Simulation summary

* Hf-Ru-Pd compound Hf3Ru2Pd, (101) slab, approximately 12 Å thick, {310} in cubic notation, with cobalt replacing the outermost ruthenium: HSE12s calculated band-gap energy 0.0 eV
* barium hafnium oxide (Ba3Hf2O7) [I4/mmm]: r2SCANh calculated band-gap energy 5.0 eV
* Ni-Cu-Ag compound Ni4CuAg [P-1]: PBEsol+DMFT calculated band-gap energy 0.0 eV
* Pd-Ni-Cu compound PdNiCu [I4mm], (110) surface plane, film thickness 5.6 Å: vdW-DF-cx calculated band-gap energy 0.0 eV
* CdInAsS [R3m], (11-20) surface, 6.3 Å film: DFT-HSE06 calculated band-gap energy 1.9 eV
* Ni3Sn-type AlLa3: DFT-HSE06 calculated band-gap energy 0.0 eV; vs expt.: band gap = 0 eV (a metal, no gap)
* nickel copper telluride (NiCuTe), (001) slab, ~12 Å thick, indexed on the ordered crystal's axes, outermost Cu replaced by Fe: DFT-PBEsol calculated band-gap energy 0.0 eV
* Y-Sc-Zn compound Y2ScZn [P4mm], (110) surface plane, film thickness 4.8 Å: DFT-HSE06 calculated band-gap energy 0.0 eV
* TiTaSb [I4/mmm]: HISS calculated band-gap energy 0.0 eV
* scandium ruthenium cobalt carbide (ScRuCo2C) [P4/mmm]: WC calculated band-gap energy 0.0 eV
* Cs2CuMnI5Cl [Fmm2]: DFT-r2SCAN calculated band-gap energy 0.3 eV
* In4N2PAs [Cm]: DFT-PBEsol calculated band-gap energy 0.0 eV
* hafnium nickel germanide (Hf4NiGe4) [C2/m], (110) surface plane, film thickness 3.5 Å: DFT-HSE06 calculated band-gap energy 0.0 eV
* Fe-Zn compound FeZn2 [Cmcm], (010) surface plane, film thickness 13.9 Å: PBEsol+DMFT calculated band-gap energy 0.0 eV
* TiAuAl [F-43m], (110) surface, 8.5 Å film: EV93 calculated band-gap energy 0.0 eV
* (110) Al2AsBi surface [I-42d], film thickness 6.4 Å: HSE12+SOC calculated band-gap energy 0.5 eV